Simulation summary

P4̄2m AgIn₅Se₈(001)/Pca2₁ PtGeSe(010) heterojunction
functional: r²SCAN+rVV10 with HSE06 band edges
VBM of AgIn₅Se₈ relative to PtGeSe: -0.594 eV
CBM of AgIn₅Se₈ relative to PtGeSe: -0.310 eV

Fm3̄m BaF₂(111) grown on Fd3̄m Si(111), lattice match 3
functional: r²SCAN+rVV10
shortest interatomic distance across the interface: 1.72 Å

ScTa/a-Al₂O₃
functional: r²SCAN with HSE06 band edges
remark: a learned potential made the glass; doubtful
Schottky barrier to the valence band: 4.80 eV

Fd-3m ZnGa2O4(100) on P4mm PbTiO3(210)
functional: r²SCAN+rVV10 with HSE06 band edges
VBM of ZnGa₂O₄ relative to PbTiO₃: -1.56 eV
CBM of ZnGa₂O₄ relative to PbTiO₃: -0.00169 eV

P4/mmm FePt(101) on a C2/c SrAl₄O₇(100) substrate
functional: r²SCAN+rVV10 with HSE06 band edges
remark: this method failed a lab check: a barrier's change between two metals on one substrate
Schottky barrier to the conduction band: 2.11 eV
Schottky barrier to the valence band: 3.48 eV

Pnma ThSe₂(100)/P4/nmm NaMgAs(001) heterojunction
functional: r²SCAN+rVV10 with HSE06 band edges
VBM of ThSe₂ relative to NaMgAs: -1.02 eV
CBM of ThSe₂ relative to NaMgAs: -1.72 eV

RuAl(110) in contact with KCl(001) (rock salt structure)
functional: r²SCAN+rVV10
vertical distance across the interface: 2.92 Å

Immm Na2PtO2(001) on P-43m Cu3VS4(110)
functional: r²SCAN+rVV10 with HSE06 band edges
VBM of Na₂PtO₂ relative to Cu₃VS₄: 1.00 eV
CBM of Na₂PtO₂ relative to Cu₃VS₄: 2.19 eV

P4/nmm SnO(001) grown on P4̄m2 Ga₂AsP(112) [zincblende (110)], lattice match 4
functional: r²SCAN+rVV10
ideal work of separation (W_sep): 0.252 J m-2
shortest interatomic distance across the interface: 2.69 Å
dipole potential step across the interface: -0.344 eV

P6₃/mmc C(0001) on a P3̄m1 La₂O₃(0001) substrate
functional: r²SCAN+rVV10 with HSE06 band edges
remark: this method failed a lab check: a barrier's change between two metals on one substrate
Schottky barrier to the conduction band: 3.95 eV
Schottky barrier to the valence band: 1.33 eV

Sr4OS3 (Pmn21)
functional: r²SCAN+rVV10
interfacial adhesion work W_adh with Ag(111) at the r²SCAN+rVV10 level: 0.81 J m-2
interface energy with Ag(111) (r2SCAN+rVV10): 0.88 J m-2
wetting ratio with the silver (111) surface calculated using r2SCAN with the rVV10 van der Waals correction: 0.34

Pbcn W₂C(010) on a F4̄3m BP(110) substrate
functional: r²SCAN+rVV10 with HSE06 band edges
remark: this method failed a lab check: a barrier's change between two metals on one substrate
Schottky barrier to the conduction band: 1.45 eV
Schottky barrier to the valence band: 0.504 eV

P6/mmm TaB₂(101̄1) grown on I4̄3d Bi₄Si₃O₁₂(110)
functional: r²SCAN+rVV10
shortest interatomic distance across the interface: 1.50 Å
dipole potential step across the interface: 0.149 eV

Fm3̄m Ag(110) grown on Fm3̄m SrF₂(110), lattice match 4
functional: r²SCAN+rVV10
shortest interatomic distance across the interface: 2.56 Å
dipole potential step across the interface: 1.25 eV

P42/nmc Nb4O5(100) on P-4m2 AlInP2(100) [zincblende (110)]
functional: r²SCAN+rVV10 with HSE06 band edges
remark: this method failed a lab check: a barrier's change between two metals on one substrate
Schottky barrier to the conduction band: 1.16 eV
Schottky barrier to the valence band: 1.02 eV

junction between MgZnO (Mg fraction 0.25) and ZnO, pseudomorphic on Mg₀.₃₁₂₅Zn₀.₆₈₇₅O(0001)
functional: HSE06 + SOC
remark: this method failed a lab check: barrier for holes
VBM of Mg₀.₂₅Zn₀.₇₅O relative to ZnO: -0.203 eV

P2₁3 ZrOS(110)/F4̄3m BAs(110) heterojunction
functional: r²SCAN+rVV10 with HSE06 band edges
VBM of ZrOS relative to BAs: -2.44 eV
CBM of ZrOS relative to BAs: -0.710 eV

Fm-3m LiI(110) on F-43m BeS(110)
functional: r²SCAN+rVV10
ideal work of separation (W_sep): 0.251 J m-2
shortest interatomic distance across the interface: 2.54 Å
dipole potential step across the interface: -0.440 eV

R3̄m AgInO₂(011̄2) grown on F4̄3m BAs(110)
functional: r²SCAN+rVV10
ideal work of separation (W_sep): 1.39 J m-2
shortest interatomic distance across the interface: 1.39 Å
dipole potential step across the interface: -0.548 eV

FeRu/a-Al₂O₃
functional: r²SCAN with HSE06 band edges
remark: a learned potential made the glass; doubtful
Schottky barrier to the valence band: 3.99 eV

Fm3̄m Ag(100) grown on I4/mcm RbN₃(112)
functional: r²SCAN+rVV10
shortest interatomic distance across the interface: 2.39 Å
dipole potential step across the interface: 1.53 eV

Pnma Pd3B(010) on P21 HfZrO4(10-2) [ferroelectric hafnia (210)]
functional: r²SCAN+rVV10
shortest interatomic distance across the interface: 2.30 Å
dipole potential step across the interface: 0.599 eV

C2/m NbSb₂(001) on a Fm3̄m LuN(100) substrate
functional: r²SCAN+rVV10 with HSE06 band edges
remark: this method failed a lab check: a barrier's change between two metals on one substrate
Schottky barrier to the conduction band: -0.0182 eV
Schottky barrier to the valence band: 1.08 eV

GaGeTe/WSeTe vdW heterojunction
functional: r²SCAN+rVV10 with HSE06 band edges
remark: this method failed a lab check: barrier for holes
VBM of WSeTe relative to GaGeTe: 0.635 eV